- Ti₃RuCu₂ [P4/mmm], neutral vacancy on the titanium sublattice (next to 4 Cu and 4 Ru), 24 atoms per supercell, pure elements as reference: r2SCAN+D3(BJ) (remark: doubtful: it includes the strain energy of another functional's geometry) E_form 2.86 eV
- Ca₂Au₄AgAl₃ [P4̄m2], neutral vacancy on the gold sublattice (site 1 of 3), 30 atoms per supercell, pure elements as reference: DFT-PBEsol E_form 1.21 eV
- Sr₃InO [Pm3̄m], neutral vacancy on the strontium sublattice, 40 atoms per supercell, pure elements as reference: DFT-PBEsol (remark: doubtful) E_form 1.75 eV
- α-CaB2H8 [Fddd], neutral Ca interstitial, 44-atom cell, from the pure elements: DFT-r2SCAN E_form 1.41 eV